compound & space group & method & remark & result \\
\hline
Cd5Au2Ba & Immm & r²SCAN & - & formation enthalpy -0.38 eV atom⁻¹ \\
CrSmTeO6 & P-31c & PBEsol+DMFT at 600 K, paramagnetic & 4f moments left out; 4f levels left out & max. local √⟨m_z²⟩ (DMFT) 3.07 μB; DMFT long-time local moment along one axis in the paramagnetic state, maximum over sites 2.93 μB; paramagnetic bandgap Eg calculated with DMFT 3.05 eV \\
BiIrZr & F-43m & r²SCAN & - & bulk modulus 146 GPa \\
Pd4MgH4(121) surface & I4/m & r²SCAN & - & surface formation energy 0.83 J/m2 \\